- Na2ThBr6 (sodium thorium bromide) [Pnnm]: r2SCAN+rVV10 magnitude of CQ(Th) 441 MHz, highest pure quadrupole resonance frequency of thorium 125 MHz
- CaRuGa2 intermetallic [Pnma]: r2SCAN magnitude of CQ(Ru) 72.4 MHz, highest pure quadrupole resonance frequency of ruthenium 19.7 MHz, principal EFG component Vzz at the Ga site 12.5 ×10²¹ V/m², asymmetry parameter of the electric field gradient at Ga 0.49, magnitude of CQ(Ga) 51.8 MHz, highest pure quadrupole resonance frequency of gallium 26.9 MHz
- (NH4)2NbCl6 [Fm-3m]: r2SCAN+rVV10 magnitude of CQ(H) 0.214 MHz, highest pure quadrupole resonance frequency of hydrogen 0.161 MHz, principal EFG component Vzz at the Nb site -14.0 ×10²¹ V/m², asymmetry parameter of the electric field gradient at Nb 0.00, magnitude of CQ(Nb) 109 MHz, highest pure quadrupole resonance frequency of niobium 18.1 MHz
- CaScIn4O8 (calcium scandium indium oxide) [R3m]: r2SCAN magnitude of CQ(Sc) 11.0 MHz, highest pure quadrupole resonance frequency of scandium 2.35 MHz
- Eu2NiPdGa4 intermetallic [Amm2]: r2SCAN magnitude of CQ(Pd) 104 MHz, highest pure quadrupole resonance frequency of palladium 31.1 MHz
- NaTl4In3Br8 (sodium thallium indium bromide) [R-3m]: r2SCAN+rVV10 magnitude of CQ(In) 14.1 MHz, highest pure quadrupole resonance frequency of indium 2.17 MHz
- CaRu2PN [Cmcm]: r2SCAN magnitude of CQ(N) 0.717 MHz, highest pure quadrupole resonance frequency of nitrogen 0.708 MHz
- CuScS2 (copper scandium sulfide) [R3m]: r2SCAN magnitude of CQ(Sc) 4.24 MHz, highest pure quadrupole resonance frequency of scandium 0.910 MHz
- Ca2Cu3AlSi4 (calcium copper aluminum silicide) [P-4m2]: r2SCAN magnitude of CQ(Al) 4.25 MHz, highest pure quadrupole resonance frequency of aluminum 1.27 MHz
- Sr2Pt4BiAs3 (strontium platinum bismuth arsenide) [P-4m2]: r2SCAN magnitude of CQ(Bi) 411 MHz, highest pure quadrupole resonance frequency of bismuth 68.5 MHz
- Hf3Zr3FeAl2 intermetallic [P-62m]: r2SCAN magnitude of CQ(Zr) 8.91 MHz, highest pure quadrupole resonance frequency of zirconium 2.64 MHz, principal EFG component Vzz at the Fe site 7.90 ×10²¹ V/m², asymmetry parameter of the electric field gradient at Fe 0.00, principal EFG component Vzz at the Al site 3.11 ×10²¹ V/m², asymmetry parameter of the electric field gradient at Al 0.01
- Li2Cu2HfTe4 (lithium copper hafnium telluride) [C2/m]: r2SCAN+rVV10 magnitude of CQ(Cu) 3.94 MHz, highest pure quadrupole resonance frequency of copper 2.23 MHz, principal EFG component Vzz at the Hf site -8.68 ×10²¹ V/m², asymmetry parameter of the electric field gradient at Hf 0.12, magnitude of CQ(Hf) 707 MHz, highest pure quadrupole resonance frequency of hafnium 151 MHz